Calculated properties

DFT-r2SCAN run on SrH4O2Cl2 (space group C2/c, monoclinic), S dopant on a Cl site, 1 in 8 finished: total magnetization of the cell = 1 Bohr magnetons, highest spin moment of any atom = 0.518 Bohr magnetons
r2SCAN+rVV10 run on beta-Al2TiO5 (space group Cmcm), Cr substituting for Ti, 1 in 6 finished: total magnetization of the cell = 2 Bohr magnetons, highest spin moment of any atom = 1.703 Bohr magnetons
MGGAC run on Al6As5Sb (space group Pm), neutral As vacancy (site 2 of 5), 24-atom cell finished: total magnetization of the cell = 0.931 Bohr magnetons, highest spin moment of any atom = 0.087 Bohr magnetons
optPBE-vdW run on RbKZnGe (space group Amm2), Pb substituting for K, 1 in 8 (remark: doubtful) finished: total magnetization of the cell = 0.499 Bohr magnetons, highest spin moment of any atom = 0.087 Bohr magnetons